First-principles data

Within r2SCAN+rVV10, Na5(CN2)2(N3) (I4/mmm, tetragonal) is found to have a formation energy from the elements of -0.5 eV per atom.
NaMg2Sn2 (P-3m1, trigonal) was studied in r²SCAN, where its formation energy from the elements equals -0.1 eV per atom.
Within r²SCAN, LiBe2BS4 (Pc, monoclinic) is found to have a formation energy from the elements of -1.0 eV per atom.
SrTlIn3 (I4mm, tetragonal) was studied in r²SCAN, where its formation energy from the elements equals -0.3 eV per atom.
Cu3Mo2O9 (P-1) was studied in r²SCAN, where its formation energy from the elements equals -1.5 eV per atom.
ZrSe2Cl2 (C2/m, monoclinic) was studied in r2SCAN+rVV10, where its formation energy from the elements equals -1.6 eV per atom.
Within r²SCAN, ZrMoTc2 (P4/mmm, tetragonal) is found to have a formation energy from the elements of -0.2 eV per atom.
Within r²SCAN, NaZn4SnAs2 (R-3m, rhombohedral) is found to have a formation energy from the elements of -0.2 eV per atom.
LaYAc2Sb2 (P-4m2, tetragonal) was studied in r²SCAN, where its formation energy from the elements equals -1.0 eV per atom.
Within r2SCAN+D4, RhTe3 (Pmma, orthorhombic) is found to have a formation energy from the elements of -0.3 eV per atom.
SrYSb (I4/mmm, tetragonal) was studied in r2SCAN+rVV10, where its formation energy from the elements equals -1.0 eV per atom.
Within r²SCAN, Mg3InN (Pm-3m, cubic) is found to have a formation energy from the elements of -0.4 eV per atom.